Calculated properties

Formula; Space group; Method; Calculated density [g/cm³]; Average nearest-neighbour interatomic distance [Å]; a [Å]; b-axis lattice constant [Å]; Cell length c [Å]; Cell angle beta (conventional cell) [degrees]
ZrTiSSe3; Cm; r2SCAN+D3(BJ); 4.875; 2.526; 13.62; 3.635; 6.301; 116.9